Simulation summary

r2SCAN with HSE06 band edges + a polaron self-interaction correction run on orthorhombic yttrium fluoride, calcium atom occupying an yttrium lattice site, in the growth that favours it most, with chemical potentials relative to the elements of -10.54 eV for Ca and -14.71 eV for Y (remark: not checked against measurements) finished: formation energy (charge 0, Fermi level at VBM) = 1.07 eV
r2SCAN ΔSCF run on amorphous In-Ga-Zn-O (In:Ga:Zn = 3:2:1), In atom (neighbours O at 2.04, 2.10, 2.21, 2.21 and 2.27 Å; nearest metal Ga at 3.01 Å), defect-free, quenched sample 7 (remark: not checked against measurements; a learned potential made the glass) finished: EB(In 3d) − ⟨EB(In 3d, defect-free film)⟩ = 0.47 eV
DFT-HSE06 run on BiSbTe3 (P2/m, #10), molybdenum interstitial, an ordered alloy (remark: an unsure finite-size correction; a lower state may be missing; spin-orbit coupling matters here, and is left out; less sure for a partly filled d or f shell; this method missed its lab check) finished: (3+/+) thermodynamic transition level above the valence band edge = 0.52 eV, (3+/+) thermodynamic transition level below the conduction band edge = 0.12 eV, (+/0) thermodynamic transition level above the valence band edge = 0.61 eV, (+/0) thermodynamic transition level below the conduction band edge = 0.02 eV
r2SCAN+rVV10 run on wurtzite-type GaN with magnesium substituted on 4.17% and germanium on 4.17% of the cation sites, stress-free, one quasi-random Ga44Mg2Ge2N48 cell finished: mean N charge state from Bader partitioning, positive for electron loss = -1.69 e
DFT-HSE06 run on bixbyite indium oxide, complex formed by a magnesium atom occupying an indium lattice site and a zirconium atom occupying an indium lattice site, charge +1, spin 1/2, on the In site with 6 O at a mean 2.18 Å and the In site with 6 O at a mean 2.19 Å, about C1 symmetry, nucleus: Zr with 6 O at 2.05 to 2.20 Å, part of the defect, 4.98 Å from the atom with the most spin (remark: the isotropic part is numerically unsure by about 3 MHz; the isotropic part lacks core polarization) finished: ⁹¹Zr principal hyperfine coupling constant of smallest magnitude = 0.01 MHz, ⁹¹Zr hyperfine interaction tensor eigenvalue of second-largest magnitude = -0.03 MHz, zirconium-91 principal hyperfine coupling (largest in magnitude) = -0.31 MHz
DD-r2SCAN + one-dimensional multiphonon theory with HSE06 coupling run on β-silicon carbide, tungsten atom occupying a silicon lattice site, net spin 0 μB at charge +2 and 1 μB at charge +1 (remark: other routes probably dominate; such values missed their lab check badly, and real capture can be far faster) finished: direct NMP hole capture cross section, 300 K, charge state +1 = 1e-24 cm²
harmonic transition-state theory on rev-vdW-DF2 run on reaction Sc(MeCp)3* → Sc(cyclo[C(CH2)CHCHCHCH])(MeCp)2* + H* on Sc/Si-terminated ScSi(010) (axes c < a < b) (remark: this method missed its lab check on barriers) finished: log10 γ at 300 °C, γ = reaction probability per gas-surface collision = 0.0
DFT-r2SCAN run on amorphous In-Ga-O with In:Ga = 1:5, O atom (bonded to 2 Ga; to 3 Ga without the defect; 2.31 Å from the defect) at an O vacancy (charge +2; the missing O was bonded to 3 Ga; nearest metals Ga at 1.6 Å, Ga at 2.4 Å, Ga at 3.1 Å, In at 3.3 Å and Ga at 3.6 Å) (remark: not checked against measurements; a learned potential made the glass; includes a lasting rearrangement of the glass; without the cell's charged background, about 0.2 eV higher per unit of positive charge; with the core hole its sign may differ) finished: initial-state chemical shift of the O 1s binding energy from its mean in the defect-free film = -0.62 eV, initial-state O 1s core-level binding energy shift relative to the same atom in the defect-free structure = -0.44 eV